DFT results

We ran r²SCAN+U on Co5AgO8 (space group I-4m2, No. 119) and found that its mass per unit volume is 6.41 g/cm3 and its ΔE vs. competing phases is 85 meV atom⁻¹.
We ran r²SCAN+rVV10 on HfBiLaO5 (space group P-4, No. 81) (nonmagnetic calculation) and found that its mass per unit volume is 8.50 g/cm3 and its cohesive energy is 6.54 eV/atom.
We ran r²SCAN+U on Ba6Ni3Sc2IrO18 (space group R-3m) and found that its mass per unit volume is 6.34 g/cm3 and its ΔE vs. competing phases is 31 meV atom⁻¹.
When Bi3In4PdSb (space group P-43m, No. 215) is calculated with r²SCAN+rVV10, the mass per unit volume is 7.34 g/cm3, the ΔE vs. competing phases is 215 meV atom⁻¹, the cohesive energy is 2.83 eV/atom and the DOS at E_F is 0.14 per eV per atom.
In experiments on MnLiO2 (orthorhombic, Pmmn), the density is 4.2 g/cm³. We ran r²SCAN+U on MnLiO2 (space group C2/c, No. 15) and found that its mass per unit volume is 4.22 g/cm3 and its ΔE vs. competing phases is 39 meV atom⁻¹.
We ran r²SCAN+rVV10 on SnZnO (space group R3m, No. 160) and found that its mass per unit volume is 6.58 g/cm3, its ΔE vs. competing phases is 52 meV atom⁻¹, its cohesive energy is 3.72 eV/atom and its DOS at E_F is 0.15 per eV per atom.
When SnCu2O5 (space group P63/mmc, No. 194) is calculated with r²SCAN+rVV10, the mass per unit volume is 6.05 g/cm3, the ΔE vs. competing phases is 292 meV atom⁻¹ and the cohesive energy is 4.11 eV/atom.
When TiHf2O6 (space group P321, No. 150) is calculated with DFT (r2SCAN), the mass per unit volume is 7.96 g/cm3 and the cohesive energy is 7.44 eV/atom.